Relaxed structures from a DFT study of Ni on Si's site at the C core of the basal 90° Shockley partial in SiC (P63mc)

They can include metastable forms and reference structures, such as a clean host or a free molecule. Learned potentials proposed many of the starting structures, and made any amorphous part.

The defect in the dipole's cell (C448NiSi447, charge +1, net moment 1 μB), relaxed in r2SCAN:
896
Lattice="19.5304 -20.1947 -1.4829 17.7455 20.1947 1.5496 0 0 12.3107" pbc="T T T"
C 7.026 -2.964 -0.07
Si 5.341 -2.251 -0.093
C 19.104 -17.97 -0.033
Si 20.9 -17.344 -0.032
C 20.984 -15.451 -0.009
C 15.689 -15.425 -0.014
Si 17.463 -14.801 -0.008
Si 22.775 -14.825 -0.001
C 17.5 -12.909 0.013
C 22.815 -12.921 0.024
Si 15.737 -12.277 0.014
Si 21.041 -12.286 0.022
Si 26.388 -12.311 0.046
C 10.429 -10.416 0.024
C 15.737 -10.398 0.032
C 21.052 -10.391 0.04
Si 13.964 -9.782 0.033
Si 19.272 -9.76 0.04
Si 24.619 -9.746 0.049
C 8.649 -7.953 0.007
Si 10.422 -7.364 0.037
C 31.813 -5.316 0.027
Si 6.941 -4.85 -0.026
Si 28.179 -4.576 0.036
C 33.737 -2.811 -0.006
C 28.169 -2.602 0.001
Si 31.968 -2.151 -0.022
C 26.399 -10.395 0.052
C 13.942 -7.903 0.05
C 19.25 -7.864 0.059
C 24.615 -7.83 0.064
C 29.973 -7.824 0.051
Si 15.699 -7.263 0.058
Si 21.022 -7.231 0.065
Si 26.399 -7.177 0.066
C 10.415 -5.513 0.06
C 15.647 -5.38 0.08
C 20.968 -5.339 0.086
C 26.383 -5.255 0.08
Si 12.148 -4.835 0.077
Si 17.395 -4.73 0.087
Si 22.737 -4.693 0.093
C 12.098 -2.953 0.118
C 17.279 -2.838 0.109
C 22.62 -2.799 0.123
Si 10.346 -2.447 0.147
Si 15.486 -2.223 0.117
Si 20.792 -2.188 0.116
Si 26.226 -2.077 0.131
C 15.261 -0.338 0.139
C 20.575 -0.304 0.135
Si 18.768 0.322 0.124
Si 13.432 0.274 0.182
Si 24.046 0.371 0.192
C 25.845 -0.22 0.299
C 9.885 -0.593 0.436
C 8.425 -0.548 1.115
C 29.617 -0.195 1.303
C 2.941 -0.317 1.417
Si 4.765 0.299 1.372
Si 31.412 0.388 1.426
C 4.94 2.186 1.435
Si 6.774 2.775 1.441
Si 18.245 -17.332 1.508
C 23.657 -15.47 1.534
C 18.328 -15.442 1.528
Si 14.833 -14.777 1.528
Si 20.11 -14.811 1.534
C 14.857 -12.895 1.55
Si 7.768 -7.355 1.54
C 7.783 -5.495 1.525
C 4.442 -2.873 1.454
C 30.999 -2.758 1.53
Si 7.911 -2.398 1.459
Si 2.715 -2.214 1.455
Si 34.67 -2.185 1.526
Si 29.208 -2.053 1.5
C 34.881 -0.291 1.49
Si 36.685 0.334 1.502
C 31.586 2.275 1.499
Si 33.361 2.882 1.512
Si 28.166 3.021 1.525
C 6.821 4.678 1.496
C 28.179 4.869 1.541
Si 29.948 5.451 1.539
C 12.207 9.779 1.55
Si 10.43 10.44 1.543
C 15.801 12.31 1.53
C 21.102 12.285 1.536
Si 17.585 12.932 1.528
Si 22.873 12.887 1.537
Si 12.242 12.976 1.528
C 17.646 14.825 1.508
C 22.914 14.769 1.516
Si 14.1 15.485 1.504
Si 19.436 15.452 1.504
C 19.559 17.35 1.474
Si 17.813 17.996 1.473
C 20.151 -12.913 1.556
C 25.488 -12.944 1.578
Si 13.092 -12.273 1.551
Si 18.383 -12.283 1.556
Si 23.712 -12.293 1.568
C 13.088 -10.407 1.568
C 18.389 -10.395 1.575
C 23.725 -10.389 1.584
Si 11.314 -9.81 1.566
Si 16.614 -9.767 1.576
Si 21.942 -9.754 1.583
Si 27.291 -9.745 1.594
C 11.303 -7.947 1.577
C 16.589 -7.877 1.595
C 21.928 -7.85 1.601
C 27.296 -7.817 1.601
Si 13.056 -7.303 1.592
Si 18.353 -7.244 1.601
Si 23.707 -7.209 1.606
Si 29.08 -7.17 1.589
C 13.021 -5.428 1.618
C 18.295 -5.356 1.623
C 23.665 -5.31 1.626
C 29.093 -5.235 1.576
Si 9.548 -4.933 1.602
Si 14.758 -4.761 1.624
Si 20.054 -4.714 1.629
Si 30.925 -4.66 1.563
Si 25.445 -4.646 1.63
C 10.48 2.141 1.627
C 15.934 2.2 1.644
C 21.248 2.229 1.643
C 26.431 2.389 1.637
Si 12.289 2.751 1.634
Si 17.699 2.836 1.636
Si 22.986 2.877 1.643
C 12.232 4.669 1.598
C 17.613 4.725 1.608
C 22.92 4.761 1.609
Si 8.627 5.294 1.56
Si 14.018 5.329 1.599
Si 19.378 5.365 1.605
Si 24.663 5.431 1.595
C 8.636 7.223 1.554
C 13.99 7.238 1.577
C 19.338 7.258 1.583
C 24.643 7.301 1.578
C 29.954 7.319 1.559
Si 12.204 7.866 1.568
Si 17.558 7.879 1.578
Si 22.868 7.894 1.579
Si 28.18 7.92 1.562
C 17.55 9.771 1.557
C 22.857 9.767 1.563
Si 15.776 10.408 1.551
Si 21.089 10.397 1.557
Si 26.397 10.377 1.566
C 9.569 -3.099 1.66
C 14.658 -2.874 1.652
C 19.933 -2.821 1.652
C 25.351 -2.745 1.667
Si 12.879 -2.276 1.663
Si 18.125 -2.203 1.651
Si 23.486 -2.158 1.667
C 12.588 -0.418 1.71
C 17.916 -0.317 1.665
C 23.22 -0.279 1.718
Si 16.1 0.307 1.673
Si 21.417 0.339 1.678
Si 26.62 0.545 1.879
Ni 10.615 0.137 1.976
Si 7.476 0.225 2.775
Si 28.835 0.55 2.808
C 5.627 -0.361 2.885
C 19.104 -17.97 3.045
Si 20.9 -17.344 3.046
Si 6.936 -4.859 3.048
C 7.016 -2.98 2.998
Si 5.333 -2.258 2.98
C 32.236 -0.263 2.978
Si 2.075 0.323 2.963
Si 34.036 0.35 3.023
C 7.676 2.102 2.977
C 2.242 2.213 2.985
C 34.206 2.239 3.049
C 29.008 2.394 3.042
Si 4.053 2.83 2.982
Si 30.768 2.944 3.045
Si 5.928 5.336 3.036
C 14.977 14.842 3.046
C 20.292 14.809 3.048
Si 22.071 15.422 3.045
Si 16.779 15.465 3.042
C 16.898 17.364 3.017
C 20.984 -15.451 3.069
C 15.689 -15.425 3.064
Si 17.463 -14.801 3.07
Si 22.775 -14.825 3.076
C 17.5 -12.909 3.091
C 22.815 -12.921 3.101
Si 15.737 -12.277 3.092
Si 21.041 -12.286 3.099
Si 26.388 -12.311 3.124
C 10.429 -10.416 3.102
C 15.736 -10.398 3.11
C 21.052 -10.391 3.118
C 26.399 -10.395 3.129
Si 13.964 -9.782 3.111
Si 19.273 -9.76 3.118
Si 24.619 -9.746 3.127
C 8.649 -7.951 3.085
C 13.942 -7.902 3.129
C 19.251 -7.864 3.137
C 24.616 -7.83 3.142
C 29.973 -7.824 3.129
Si 10.422 -7.363 3.116
Si 15.698 -7.262 3.137
Si 21.022 -7.231 3.143
Si 26.399 -7.177 3.143
C 10.415 -5.51 3.141
C 31.813 -5.316 3.105
Si 28.179 -4.576 3.113
C 33.737 -2.811 3.071
C 28.169 -2.602 3.079
Si 31.968 -2.151 3.055
Si 9.538 2.689 3.132
C 9.524 4.631 3.119
C 14.931 4.707 3.144
C 20.274 4.737 3.149
C 25.545 4.832 3.135
C 30.812 4.816 3.072
Si 11.319 5.297 3.127
Si 16.707 5.352 3.142
Si 22.029 5.382 3.144
Si 27.3 5.466 3.091
C 11.31 7.22 3.108
C 16.67 7.251 3.119
C 21.995 7.268 3.122
C 27.295 7.327 3.1
Si 9.531 7.868 3.094
Si 14.884 7.873 3.113
Si 20.219 7.883 3.118
Si 25.519 7.912 3.113
C 9.537 9.79 3.083
C 14.882 9.772 3.092
C 20.208 9.768 3.099
C 25.511 9.773 3.107
Si 13.105 10.418 3.086
Si 18.438 10.403 3.092
Si 23.738 10.385 3.099
C 13.127 12.33 3.07
C 18.459 12.3 3.071
C 23.74 12.26 3.081
Si 14.921 12.945 3.066
Si 20.235 12.918 3.07
C 15.645 -5.379 3.161
C 20.968 -5.339 3.163
C 26.383 -5.256 3.157
Si 12.141 -4.822 3.159
Si 17.393 -4.729 3.165
Si 22.737 -4.693 3.171
C 12.079 -2.928 3.202
C 17.274 -2.836 3.188
C 22.62 -2.799 3.201
Si 10.32 -2.407 3.207
Si 15.477 -2.222 3.193
Si 20.792 -2.187 3.194
Si 26.226 -2.077 3.209
C 15.232 -0.338 3.214
C 20.574 -0.304 3.213
Si 13.38 0.277 3.244
Si 18.766 0.322 3.201
C 13.231 2.166 3.187
C 18.603 2.214 3.178
C 23.866 2.261 3.188
Si 15.012 2.814 3.175
Si 20.355 2.851 3.177
Si 25.569 2.971 3.174
Si 24.046 0.371 3.27
C 25.845 -0.22 3.377
C 9.738 -0.601 3.698
C 8.281 -0.577 4.22
C 29.617 -0.195 4.38
C 4.441 -2.875 4.532
Si 7.868 -2.418 4.54
Si 2.713 -2.215 4.533
C 2.934 -0.319 4.494
Si 4.754 0.296 4.457
Si 31.412 0.388 4.504
C 4.935 2.184 4.514
Si 6.768 2.773 4.526
C 18.01 19.892 4.523
Si 18.245 -17.333 4.586
C 23.656 -15.47 4.612
C 18.329 -15.442 4.606
Si 14.833 -14.777 4.606
Si 20.11 -14.812 4.611
C 14.857 -12.895 4.627
C 20.151 -12.913 4.634
Si 13.092 -12.273 4.629
Si 18.383 -12.283 4.634
Si 23.711 -12.293 4.646
C 13.088 -10.407 4.645
Si 11.314 -9.809 4.644
Si 7.769 -7.353 4.618
C 7.783 -5.491 4.603
Si 30.925 -4.66 4.641
C 30.999 -2.758 4.608
Si 34.67 -2.186 4.604
Si 29.208 -2.054 4.578
C 34.881 -0.291 4.567
Si 36.685 0.334 4.58
C 31.586 2.275 4.576
Si 33.361 2.882 4.59
Si 28.166 3.021 4.603
C 6.818 4.677 4.574
C 28.179 4.869 4.618
Si 8.624 5.292 4.64
Si 29.948 5.451 4.616
C 8.635 7.222 4.633
C 29.954 7.319 4.637
Si 12.204 7.866 4.645
Si 28.18 7.92 4.64
C 12.206 9.779 4.627
C 17.55 9.771 4.634
C 22.857 9.767 4.641
Si 10.43 10.44 4.621
Si 15.776 10.408 4.628
Si 21.088 10.396 4.634
Si 26.398 10.378 4.644
C 15.801 12.31 4.608
C 21.101 12.284 4.613
Si 17.585 12.931 4.606
Si 22.872 12.885 4.615
Si 12.242 12.976 4.606
C 17.646 14.825 4.585
C 22.911 14.765 4.593
Si 14.1 15.485 4.581
Si 19.436 15.451 4.581
C 19.558 17.35 4.551
Si 17.812 17.995 4.55
C 25.488 -12.944 4.655
C 18.389 -10.395 4.652
C 23.725 -10.388 4.661
Si 16.614 -9.766 4.653
Si 21.942 -9.754 4.661
Si 27.291 -9.745 4.672
C 11.303 -7.946 4.655
C 16.589 -7.877 4.673
C 21.928 -7.85 4.678
C 27.296 -7.817 4.679
Si 13.055 -7.3 4.669
Si 18.353 -7.244 4.678
Si 23.707 -7.209 4.684
Si 29.08 -7.17 4.667
C 13.018 -5.423 4.694
C 18.295 -5.356 4.7
C 23.665 -5.31 4.704
C 29.093 -5.235 4.654
Si 9.549 -4.92 4.68
Si 14.753 -4.754 4.702
Si 20.053 -4.714 4.706
Si 25.445 -4.646 4.707
C 9.556 -3.075 4.744
C 14.646 -2.859 4.731
C 19.932 -2.821 4.729
C 25.351 -2.745 4.744
Si 18.123 -2.202 4.727
Si 23.486 -2.157 4.744
C 17.91 -0.317 4.738
Si 16.092 0.308 4.746
C 10.503 2.101 4.728
C 15.931 2.2 4.719
C 21.248 2.229 4.72
C 26.431 2.389 4.715
Si 12.304 2.777 4.716
Si 17.697 2.836 4.712
Si 22.986 2.877 4.721
C 12.235 4.674 4.678
C 17.612 4.725 4.686
C 22.92 4.761 4.687
Si 14.02 5.333 4.677
Si 19.378 5.364 4.683
Si 24.663 5.431 4.673
C 13.991 7.24 4.654
C 19.338 7.257 4.66
C 24.643 7.301 4.655
Si 17.558 7.879 4.655
Si 22.868 7.894 4.657
Si 12.863 -2.261 4.753
C 12.551 -0.378 4.827
C 23.22 -0.279 4.795
Si 21.417 0.339 4.755
Si 10.711 0.224 5.002
Si 26.62 0.545 4.957
Si 7.458 0.215 5.853
Si 28.835 0.549 5.886
C 5.61 -0.361 5.971
Si 2.072 0.322 6.043
C 19.104 -17.97 6.123
Si 20.9 -17.345 6.125
C 20.984 -15.451 6.147
C 15.689 -15.425 6.141
Si 17.463 -14.801 6.148
Si 6.931 -4.862 6.131
C 7.004 -2.989 6.087
C 33.737 -2.811 6.149
Si 5.327 -2.257 6.064
Si 31.968 -2.151 6.133
C 32.236 -0.263 6.056
Si 34.037 0.35 6.102
C 7.678 2.107 6.053
C 2.24 2.213 6.064
C 34.206 2.239 6.127
C 29.008 2.394 6.12
Si 4.051 2.829 6.061
Si 30.768 2.944 6.123
Si 5.927 5.336 6.114
C 13.127 12.33 6.147
C 18.458 12.3 6.148
Si 14.921 12.945 6.143
Si 20.234 12.917 6.148
C 14.977 14.842 6.124
C 20.291 14.808 6.125
Si 22.07 15.419 6.123
Si 16.779 15.465 6.12
C 16.898 17.364 6.094
Si 22.774 -14.825 6.154
C 17.499 -12.908 6.169
C 22.815 -12.921 6.179
Si 15.737 -12.277 6.169
Si 21.041 -12.286 6.177
Si 26.388 -12.31 6.201
C 10.429 -10.416 6.179
C 15.736 -10.397 6.188
C 21.052 -10.391 6.195
C 26.399 -10.394 6.207
Si 13.964 -9.781 6.188
Si 19.273 -9.76 6.195
Si 24.619 -9.746 6.205
C 8.649 -7.951 6.163
C 13.942 -7.901 6.205
C 19.251 -7.864 6.214
C 24.616 -7.83 6.219
C 29.974 -7.823 6.206
Si 10.421 -7.359 6.194
Si 15.698 -7.26 6.214
Si 21.023 -7.231 6.22
Si 26.399 -7.177 6.221
C 10.414 -5.506 6.218
C 15.644 -5.375 6.237
C 20.968 -5.339 6.241
C 26.384 -5.255 6.235
C 31.814 -5.316 6.183
Si 12.142 -4.82 6.238
Si 17.393 -4.728 6.242
Si 22.737 -4.693 6.248
Si 28.179 -4.576 6.191
C 28.17 -2.602 6.156
Si 9.538 2.703 6.223
C 9.525 4.63 6.197
C 14.934 4.71 6.222
C 20.274 4.737 6.226
C 25.545 4.832 6.213
C 30.812 4.816 6.15
Si 11.32 5.3 6.208
Si 16.709 5.353 6.219
Si 22.029 5.382 6.222
Si 27.3 5.466 6.168
C 11.31 7.222 6.186
C 16.67 7.252 6.197
C 21.995 7.268 6.199
C 27.295 7.327 6.178
Si 9.53 7.869 6.172
Si 14.885 7.874 6.19
Si 20.219 7.883 6.196
Si 25.519 7.912 6.19
C 9.537 9.791 6.16
C 14.882 9.773 6.17
C 20.207 9.767 6.176
C 25.511 9.773 6.184
Si 13.105 10.418 6.164
Si 18.438 10.403 6.17
Si 23.738 10.385 6.177
C 23.741 12.261 6.159
C 12.082 -2.933 6.284
C 17.274 -2.835 6.265
C 22.62 -2.799 6.278
Si 10.324 -2.401 6.318
Si 15.48 -2.22 6.272
Si 20.792 -2.187 6.271
Si 26.226 -2.077 6.286
C 15.244 -0.335 6.296
C 20.573 -0.304 6.289
Si 13.421 0.281 6.341
Si 18.765 0.323 6.276
Si 24.046 0.371 6.347
C 13.24 2.172 6.268
C 18.602 2.215 6.255
C 23.866 2.261 6.266
Si 15.018 2.819 6.254
Si 20.355 2.851 6.254
Si 25.569 2.971 6.252
C 25.845 -0.22 6.455
C 9.886 -0.571 6.637
C 8.32 -0.562 7.26
C 29.618 -0.195 7.458
Si 4.751 0.296 7.535
C 4.437 -2.876 7.613
Si 7.891 -2.396 7.606
Si 2.712 -2.214 7.613
C 2.931 -0.318 7.575
C 34.882 -0.292 7.646
Si 31.412 0.388 7.581
C 4.936 2.185 7.592
Si 6.772 2.775 7.601
C 19.557 17.35 7.629
Si 17.812 17.995 7.628
C 18.009 19.891 7.602
Si 18.245 -17.332 7.664
C 23.656 -15.47 7.69
C 18.328 -15.442 7.684
Si 14.833 -14.777 7.684
Si 20.11 -14.811 7.689
C 14.857 -12.895 7.705
C 20.151 -12.913 7.711
C 25.487 -12.942 7.733
Si 13.092 -12.273 7.706
Si 18.383 -12.283 7.711
Si 23.711 -12.292 7.723
C 13.088 -10.406 7.722
C 18.389 -10.395 7.73
C 23.725 -10.388 7.739
Si 11.314 -9.808 7.721
Si 16.614 -9.766 7.73
Si 21.942 -9.754 7.738
Si 27.291 -9.744 7.749
C 11.303 -7.945 7.732
C 16.589 -7.876 7.749
Si 7.767 -7.353 7.697
Si 13.056 -7.301 7.746
Si 29.08 -7.17 7.744
C 7.781 -5.495 7.682
C 29.093 -5.235 7.732
Si 30.925 -4.66 7.719
C 30.999 -2.758 7.685
Si 34.671 -2.186 7.682
Si 29.208 -2.053 7.656
Si 36.686 0.333 7.659
C 31.586 2.275 7.654
Si 33.361 2.882 7.668
Si 28.166 3.021 7.681
C 6.818 4.68 7.652
C 28.178 4.869 7.696
Si 8.625 5.294 7.717
Si 29.948 5.451 7.694
C 8.635 7.223 7.71
C 13.992 7.241 7.732
C 19.339 7.258 7.738
C 24.643 7.301 7.733
C 29.954 7.32 7.714
Si 12.204 7.867 7.723
Si 17.558 7.88 7.733
Si 22.868 7.894 7.734
Si 28.18 7.92 7.718
C 12.207 9.78 7.705
C 17.55 9.771 7.712
C 22.856 9.767 7.719
Si 10.43 10.441 7.698
Si 15.776 10.408 7.706
Si 21.088 10.395 7.712
Si 26.398 10.379 7.722
C 15.801 12.31 7.686
C 21.1 12.283 7.691
Si 17.585 12.931 7.684
Si 22.87 12.884 7.693
Si 12.243 12.976 7.683
C 17.646 14.825 7.663
C 22.907 14.761 7.671
Si 14.1 15.486 7.659
Si 19.435 15.451 7.659
C 21.928 -7.85 7.756
C 27.296 -7.817 7.756
Si 18.353 -7.244 7.756
Si 23.707 -7.209 7.761
C 13.021 -5.426 7.771
C 18.295 -5.356 7.777
C 23.665 -5.31 7.781
Si 9.544 -4.919 7.759
Si 14.755 -4.754 7.78
Si 20.054 -4.714 7.784
Si 25.445 -4.646 7.785
C 9.559 -3.086 7.825
C 14.652 -2.86 7.81
C 19.933 -2.821 7.806
C 25.351 -2.745 7.822
Si 12.872 -2.261 7.831
Si 18.125 -2.202 7.805
Si 23.486 -2.157 7.821
C 17.917 -0.317 7.817
Si 16.104 0.309 7.827
Si 21.417 0.339 7.832
C 10.509 2.091 7.806
C 15.936 2.202 7.798
C 21.248 2.229 7.798
C 26.431 2.389 7.792
Si 12.306 2.776 7.798
Si 17.7 2.837 7.79
Si 22.985 2.877 7.798
C 12.236 4.675 7.756
C 17.614 4.726 7.763
C 22.92 4.761 7.764
Si 14.022 5.334 7.755
Si 19.379 5.365 7.76
Si 24.663 5.431 7.751
C 12.576 -0.376 7.911
C 23.219 -0.279 7.872
Si 26.62 0.545 8.035
Si 10.713 0.198 8.063
Si 7.49 0.215 8.914
C 5.626 -0.358 9.04
Si 28.835 0.55 8.963
Si 5.334 -2.253 9.138
C 32.236 -0.263 9.134
Si 2.077 0.322 9.123
C 7.685 2.109 9.127
C 2.242 2.213 9.143
Si 4.053 2.829 9.138
C 19.104 -17.97 9.201
Si 20.9 -17.344 9.202
C 20.984 -15.451 9.225
C 15.689 -15.425 9.219
Si 17.463 -14.801 9.225
Si 22.775 -14.824 9.232
C 17.5 -12.909 9.246
Si 15.737 -12.277 9.247
C 8.649 -7.951 9.241
Si 6.935 -4.854 9.206
C 7.014 -2.977 9.158
C 33.737 -2.811 9.227
C 28.169 -2.602 9.234
Si 31.968 -2.151 9.211
Si 34.037 0.35 9.179
C 34.206 2.239 9.205
C 29.008 2.394 9.198
Si 30.768 2.944 9.2
C 30.812 4.816 9.228
Si 5.927 5.338 9.191
Si 27.3 5.466 9.246
Si 9.531 7.871 9.248
C 9.537 9.792 9.238
C 14.882 9.774 9.248
Si 13.105 10.418 9.241
Si 18.438 10.403 9.248
C 13.127 12.33 9.225
C 18.458 12.3 9.226
C 23.74 12.259 9.237
Si 14.921 12.945 9.221
Si 20.234 12.917 9.226
C 14.977 14.842 9.202
C 20.29 14.808 9.203
Si 22.069 15.42 9.202
Si 16.78 15.465 9.198
C 16.898 17.364 9.173
C 22.815 -12.92 9.257
Si 21.041 -12.285 9.255
Si 26.388 -12.309 9.279
C 10.429 -10.416 9.257
C 15.737 -10.398 9.265
C 21.052 -10.391 9.273
C 26.398 -10.394 9.285
Si 13.964 -9.782 9.265
Si 19.273 -9.76 9.273
Si 24.618 -9.746 9.282
C 13.943 -7.903 9.282
C 19.251 -7.864 9.291
C 24.615 -7.829 9.297
C 29.973 -7.823 9.284
Si 10.422 -7.361 9.271
Si 15.698 -7.262 9.291
Si 21.023 -7.231 9.298
Si 26.399 -7.176 9.299
C 10.414 -5.509 9.295
C 15.646 -5.377 9.314
C 20.968 -5.339 9.318
C 26.383 -5.255 9.313
C 31.814 -5.316 9.261
Si 12.143 -4.824 9.314
Si 17.394 -4.729 9.32
Si 22.737 -4.693 9.326
Si 28.179 -4.576 9.269
C 17.279 -2.836 9.342
Si 20.793 -2.188 9.348
C 13.246 2.172 9.347
C 18.604 2.215 9.333
C 23.866 2.26 9.344
Si 9.545 2.703 9.294
Si 15.022 2.82 9.333
Si 20.356 2.851 9.332
Si 25.569 2.971 9.329
C 9.527 4.632 9.273
C 14.935 4.711 9.3
C 20.275 4.737 9.304
C 25.545 4.832 9.29
Si 11.321 5.302 9.285
Si 16.71 5.354 9.297
Si 22.029 5.382 9.299
C 11.31 7.223 9.264
C 16.671 7.252 9.275
C 21.995 7.268 9.277
C 27.295 7.326 9.255
Si 14.885 7.874 9.268
Si 20.219 7.883 9.274
Si 25.519 7.912 9.268
C 20.207 9.767 9.254
C 25.511 9.774 9.262
Si 23.737 10.385 9.255
C 12.087 -2.936 9.359
C 22.62 -2.799 9.356
Si 10.329 -2.406 9.391
Si 15.486 -2.221 9.35
Si 26.226 -2.077 9.364
C 15.257 -0.335 9.375
C 20.576 -0.304 9.367
Si 13.436 0.281 9.418
Si 18.769 0.323 9.355
Si 24.045 0.371 9.425
C 25.844 -0.22 9.532
C 9.903 -0.571 9.71
C 8.325 -0.552 10.341
C 29.617 -0.195 10.536
Si 4.775 0.296 10.611
Si 18.245 -17.332 10.741
C 4.446 -2.872 10.691
Si 7.895 -2.387 10.679
Si 2.718 -2.213 10.691
Si 29.208 -2.053 10.733
C 2.946 -0.317 10.655
C 34.881 -0.291 10.724
Si 36.685 0.334 10.737
Si 31.412 0.388 10.659
C 4.941 2.185 10.669
C 31.586 2.275 10.732
Si 6.775 2.777 10.673
Si 33.361 2.882 10.745
C 6.82 4.681 10.728
C 17.646 14.825 10.741
C 22.91 14.765 10.749
Si 14.1 15.486 10.737
Si 19.436 15.452 10.738
C 19.558 17.35 10.709
Si 17.813 17.996 10.708
C 18.011 19.892 10.682
C 23.657 -15.47 10.767
C 18.328 -15.441 10.761
Si 14.833 -14.777 10.761
Si 20.11 -14.811 10.767
C 14.857 -12.895 10.782
C 20.151 -12.913 10.789
C 25.488 -12.943 10.811
Si 13.092 -12.273 10.784
Si 18.383 -12.283 10.789
Si 23.712 -12.293 10.801
C 13.089 -10.407 10.8
C 18.389 -10.395 10.808
C 23.725 -10.388 10.817
Si 11.314 -9.81 10.798
Si 16.614 -9.767 10.808
Si 21.942 -9.754 10.816
Si 27.291 -9.744 10.827
C 11.304 -7.948 10.809
C 16.589 -7.877 10.827
C 21.928 -7.85 10.834
C 27.296 -7.817 10.834
Si 7.767 -7.353 10.774
Si 13.057 -7.305 10.822
Si 18.353 -7.244 10.833
Si 23.706 -7.209 10.839
Si 29.08 -7.17 10.822
C 7.781 -5.493 10.759
C 13.023 -5.431 10.846
C 29.093 -5.235 10.809
Si 9.544 -4.926 10.834
Si 30.925 -4.66 10.796
C 30.999 -2.758 10.763
Si 34.67 -2.185 10.76
Si 28.166 3.021 10.758
C 12.238 4.677 10.833
C 17.614 4.726 10.841
C 22.92 4.761 10.842
C 28.178 4.869 10.774
Si 8.625 5.299 10.79
Si 14.022 5.335 10.833
Si 19.379 5.365 10.838
Si 24.663 5.431 10.828
Si 29.948 5.451 10.772
C 8.635 7.226 10.786
C 13.992 7.241 10.81
C 19.339 7.258 10.816
C 24.643 7.301 10.81
C 29.954 7.32 10.792
Si 12.205 7.868 10.801
Si 17.558 7.88 10.811
Si 22.868 7.894 10.812
Si 28.18 7.92 10.795
C 12.207 9.78 10.783
C 17.551 9.771 10.79
C 22.856 9.767 10.796
Si 10.43 10.441 10.776
Si 15.776 10.408 10.784
Si 21.088 10.396 10.79
Si 26.397 10.378 10.8
C 15.801 12.31 10.764
C 21.101 12.284 10.769
Si 17.585 12.932 10.762
Si 22.871 12.886 10.771
Si 12.243 12.976 10.761
C 18.296 -5.356 10.855
C 23.665 -5.31 10.859
Si 14.757 -4.757 10.857
Si 20.055 -4.714 10.861
Si 25.445 -4.646 10.863
C 9.56 -3.091 10.897
C 14.657 -2.863 10.886
C 19.935 -2.821 10.885
C 25.351 -2.745 10.9
Si 12.878 -2.266 10.903
Si 18.128 -2.203 10.883
Si 23.486 -2.158 10.899
C 17.922 -0.317 10.895
Si 16.111 0.309 10.905
Si 21.417 0.339 10.911
C 10.513 2.096 10.879
C 15.938 2.201 10.876
C 21.248 2.229 10.876
C 26.431 2.389 10.87
Si 12.31 2.778 10.875
Si 17.701 2.837 10.869
Si 22.985 2.877 10.876
C 12.588 -0.38 10.981
C 23.219 -0.279 10.95
Si 10.748 0.212 11.124
Si 26.62 0.545 11.112
Si 7.529 0.235 11.99
Si 28.835 0.55 12.041
C 5.656 -0.358 12.129
C 32.236 -0.263 12.212
Si 2.077 0.323 12.197
C 7.689 2.118 12.204
C 2.242 2.214 12.219
Si 4.054 2.83 12.214
Si 34.036 0.35 12.257
C 34.206 2.239 12.282
C 29.008 2.394 12.275
Si 30.768 2.944 12.278
C 9.525 4.644 12.343
C 30.812 4.816 12.305
Si 5.929 5.337 12.269
Si 27.3 5.466 12.324
C 11.311 7.224 12.341
C 27.295 7.326 12.333
Si 9.531 7.87 12.326
Si 14.885 7.873 12.346
Si 25.519 7.912 12.345
C 9.537 9.791 12.316
C 14.882 9.773 12.326
C 20.208 9.768 12.332
C 25.511 9.773 12.339
Si 13.105 10.418 12.319
Si 18.438 10.404 12.326
Si 23.738 10.385 12.333
C 13.127 12.33 12.303
C 18.459 12.3 12.304
C 23.74 12.26 12.315
Si 14.921 12.945 12.299
Si 20.235 12.918 12.303
C 14.977 14.842 12.279
C 20.293 14.809 12.281
Si 22.073 15.423 12.279
Si 16.779 15.465 12.276
C 16.897 17.364 12.251
C 13.245 2.166 12.423
C 18.603 2.214 12.412
C 23.866 2.261 12.422
Si 9.543 2.715 12.366
Si 15.018 2.817 12.411
Si 20.356 2.851 12.41
Si 25.569 2.971 12.407
C 14.934 4.709 12.378
C 20.274 4.737 12.382
C 25.545 4.832 12.368
Si 11.321 5.302 12.362
Si 16.709 5.353 12.375
Si 22.029 5.382 12.377
C 16.671 7.252 12.352
C 21.995 7.268 12.355
Si 20.219 7.883 12.351
C 18.012 19.892 13.757
